Calculated properties

Hf3Si, film with its surfaces parallel to the (111) planes, thickness ~7 Å, Ti replacing the outermost Hf atoms by DFT-PBEsol -> work function 4.18 eV
YGa4Al (Pmma), neutral Al interstitial (Al(i)), 48-atom simulation cell, with respect to the elemental phases by DFT-HSE06 (remark: doubtful: it includes the strain energy of another functional's geometry) -> E_form 0.24 eV
Cu8P (I4/mmm) by TM (remark: doubtful: it includes the strain energy of another functional's geometry) -> formation enthalpy -0.02 eV/atom
Cs2SnCl2I2 (I4/mmm), (100) surface, 8.3 Å film by DFT-PBEsol -> conduction band minimum below the vacuum level 2.89 eV
Ba3Mg3Cu2Au (P-6) by DFT-r2SCAN -> calculated band gap 0.00 eV
BaYCo4P4 (P4/mmm) by TASK -> calculated band gap 0.00 eV
LiLuSTe (P3m1), (11-20) surface, thickness t = 10.2 Å by TASK -> conduction band minimum below the vacuum level 2.15 eV
YAlCO (P6_3mc), (11-20) surface, thickness t = 3.4 Å by DFT-PBEsol -> conduction band minimum below the vacuum level 2.09 eV